{"compound": "titanium platinum arsenide (TiPt5As)", "space_group": "#123", "method": "r2SCAN", "E_f [eV/atom]": -0.6}
{"compound": "molybdenum chromium silicide (MoCrSi4)", "space_group": "#12", "method": "r2SCAN", "G-modulus [GPa]": 191, "Young's modulus [GPa]": 441, "Poisson ratio": 0.16, "density [g/cc]": 5.75, "bulk modulus of elasticity [GPa]": 214, "universal anisotropy index A^U": 0.16}
{"compound": "intermetallic Ni2Pt2Cu", "space_group": "#71", "method": "r2SCAN", "remark": "metallic, and in good metals electrons carry most of the heat", "K/μ": 2.81, "longitudinal elastic wave velocity (vl) [km s⁻¹]": 4.68, "transverse speed of sound [km s⁻¹]": 2.30, "Debye velocity [km s⁻¹]": 2.59, "θ_Debye [K]": 329, "theoretical minimum κL [W/(m·K)]": 0.94}
{"compound": "Ca6N3IBr2", "space_group": "#164", "method": "r2SCAN", "E_f [eV/atom]": -1.6}
{"compound": "CuAsTeSe", "space_group": "#160", "method": "r2SCAN+rVV10 shifted to the HSE06 gap", "long-wavelength index of refraction": 4.22, "high-frequency relative permittivity": 17.8, "index of refraction n for 589 nm light": 3.34, "long-wavelength birefringence": 0.761, "589 nm birefringence": 0.779, "photon energy at which the direct absorption coefficient reaches 1 μm⁻¹ [eV]": 0.88}
{"compound": "lanthanum aluminum selenide (La3AlSe2)", "space_group": "#71", "method": "r2SCAN+rVV10", "closest La–Se contact distance [Å]": 3.05, "closest La–Al contact distance [Å]": 3.09}
{"compound": "BaSrZn2SnSi", "space_group": "#156", "method": "r2SCAN", "E_f [eV/atom]": -0.5}
{"compound": "yttrium tantalum boride (YTaB4)", "space_group": "#191", "method": "r2SCAN", "G-modulus [GPa]": 226, "Young's modulus [GPa]": 512, "Poisson ratio": 0.13, "density [g/cc]": 8.39, "bulk modulus of elasticity [GPa]": 232, "universal anisotropy index A^U": 0.17}